First-principles data

## amorphous SiO2 with a surface OH density of 4.1 nm⁻², band of the Si-O stretch of OH bonded to Si (the lower in wavenumber of 2 such; one mode per cell) at the reacting site before the step O-H* + O-Hf(C5H5)(NMe2)2* → (O)2Hf(C5H5)(NMe2)* + HNMe2 (earlier: HfCp(NMe2)3 binds at O-H and loses NMe2 as HNMe2), 1.5 nm² cell
rev-vdW-DF2 results
remark: one small patch, and a learned potential made the glass
mean length of the bonds involved in the stretch: 1.647 Å